compound	case	method	remark	dopant solution energy referenced to NH3 (taken up) and H2O (released) [eV per N]
isolated slab with 6 metal-atom layers built from bulk P42/nmc Hf0.5Zr0.5O2 in the (101) orientation	indexed on a 3.6 × 3.6 × 5.2 Å cell, Hf and Zr in alternate planes, with 2 H2O taken up on each face, doped with 2 N for O and 1 O vacancy per 45 Å² cell, dopants in the outermost cation layer at the face with the higher vacuum level before doping	one-shot HSE06 on r2SCAN+rVV10 orbitals and geometries	not checked against measurements	1.147